| Crystal | Symmetry | System | Method | Remark | Result |
|---|---|---|---|---|---|
| MnPSe<sub>4</sub> | C2/m, #12 | As on the Se site (next to 1 Mn and 2 P), 1/24 substitution | r2SCAN+rVV10 | - | density of states within about 0.4 eV of the Fermi energy 0.300 states/eV per atom; spin polarization near E<sub>F</sub> 4.83 %; net spin magnetisation per cell 14.64 μB; maximum spin magnetic moment on a single atom 3.215 μB |
| Nb<sub>5</sub>Te<sub>4</sub> | I4/m, #87 | - | r2SCAN meta-GGA | - | density of states within about 0.4 eV of the Fermi energy 0.590 states/eV per atom |
| W3Mo13 | Amm2 | - | TM | - | density of states within about 0.4 eV of the Fermi energy 0.632 states/eV per atom |
| Ba<sub>3</sub>Sc<sub>2</sub>ZrO<sub>9</sub> | P-3m1, #164 | - | r2SCAN+D3(BJ)-ATM | - | density of states within about 0.4 eV of the Fermi energy 0.800 states/eV per atom |
| CaAuIn | Pnma, #62 | Pb on the In site, x_Pb = 12.5% | mBEEF | - | density of states within about 0.4 eV of the Fermi energy 0.435 states/eV per atom |
| VCrPd<sub>6</sub> | P4/mmm, #123 | Ni on the Pd site (next to 4 Cr and 8 Pd), 1/24 substitution | r2SCAN meta-GGA | doubtful | density of states within about 0.4 eV of the Fermi energy 1.056 states/eV per atom; spin polarization near E<sub>F</sub> 56.27 %; net spin magnetisation per cell 17.09 μB; maximum spin magnetic moment on a single atom 3.502 μB |
| U<sub>2</sub>RhC<sub>2</sub> | I4/mmm, #139 | B on the C site, 1/10 substitution | DFT-LDA | - | density of states within about 0.4 eV of the Fermi energy 1.780 states/eV per atom; spin polarization near E<sub>F</sub> 20.75 %; net spin magnetisation per cell 4.828 μB; maximum spin magnetic moment on a single atom 0.401 μB |
| YCo<sub>9</sub>Si<sub>2</sub> | I4<sub>1</sub>/amd, #141 | Ni on the Co site (12-fold site), 1/18 substitution | DFT (PBEsol) | - | density of states within about 0.4 eV of the Fermi energy 1.177 states/eV per atom; spin polarization near E<sub>F</sub> -34.65 %; net spin magnetisation per cell 16.63 μB; maximum spin magnetic moment on a single atom 1.065 μB |
| CaRhGe<sub>2</sub> | C2/m, #12 | - | HISS | - | density of states within about 0.4 eV of the Fermi energy 0.383 states/eV per atom |
| D022 TaPd<sub>3</sub> | - | - | MS1 | - | density of states within about 0.4 eV of the Fermi energy 0.373 states/eV per atom |
| TiIrCoAl | F-43m, #216 | - | DFT (PBEsol) | - | density of states within about 0.4 eV of the Fermi energy 0.514 states/eV per atom; maximum spin magnetic moment on a single atom 0.929 μB |
| SnGe | R3m, #160 | Ga on the Sn site (site 1 of 4), 1/16 substitution | r2SCAN meta-GGA | - | density of states within about 0.4 eV of the Fermi energy 0.133 states/eV per atom |
| Sc3ZrN4 | Cmmm | - | HSE06 hybrid DFT | - | density of states within about 0.4 eV of the Fermi energy 0.136 states/eV per atom |
| Fe<sub>5</sub>GaP | P4/mmm, #123 | neutral Ga-on-P antisite, 28-site supercell | DFT-LDA | - | density of states within about 0.4 eV of the Fermi energy 1.001 states/eV per atom; spin polarization near E<sub>F</sub> -43.08 %; net spin magnetisation per cell 39.67 μB; maximum spin magnetic moment on a single atom 2.240 μB |
| W<sub>3</sub>Mo<sub>5</sub> | Im-3m, #229 | Pb on the Mo site (next to 8 Mo), 1/20 substitution | r2SCAN meta-GGA | - | density of states within about 0.4 eV of the Fermi energy 0.491 states/eV per atom |
| Ca<sub>2</sub>Zn<sub>3</sub>Ga<sub>4</sub>Si | P-4m2, #115 | neutral vacancy on the Zn sublattice (5-fold site), 30-site supercell | DFT (PBEsol) | - | density of states within about 0.4 eV of the Fermi energy 0.298 states/eV per atom |
| SrNiGe<sub>2</sub> | R-3m, #166 | - | r2SCAN meta-GGA | - | density of states within about 0.4 eV of the Fermi energy 0.325 states/eV per atom |
| Nb2RhAl3 | P63/mmc | neutral Rh vacancy, 36-atom cell | r2SCAN-L | - | density of states within about 0.4 eV of the Fermi energy 0.637 states/eV per atom |
| Mo<sub>3</sub>Ge<sub>4</sub>Si<sub>2</sub> | C2/m, #12 | - | r2SCAN+SOC | - | density of states within about 0.4 eV of the Fermi energy 0.159 states/eV per atom |
| Ti<sub>5</sub>ZnAl<sub>4</sub> | P4/mmm, #123 | - | DFT (PBEsol) | - | density of states within about 0.4 eV of the Fermi energy 0.905 states/eV per atom |
| Co2Pt | I4/mmm | neutral Co vacancy, 27-atom cell | r2SCAN meta-GGA | - | density of states within about 0.4 eV of the Fermi energy 0.837 states/eV per atom; spin polarization near E<sub>F</sub> -61.82 %; net spin magnetisation per cell 35.24 μB; maximum spin magnetic moment on a single atom 2.043 μB |
| Ta5WCN5 | Pm | S substituting for N (site 1 of 5), 1 in 10 | DFT (PBEsol) | - | density of states within about 0.4 eV of the Fermi energy 0.253 states/eV per atom |
| Ca2Pd3AgSb4 | P-4m2 | neutral Ca-on-Pd antisite (5-fold site), 30-atom cell | DFT (PBEsol) | - | density of states within about 0.4 eV of the Fermi energy 0.410 states/eV per atom |
| NbRh<sub>2</sub>Pt | P4/mmm, #123 | - | optB88-vdW | - | density of states within about 0.4 eV of the Fermi energy 0.596 states/eV per atom |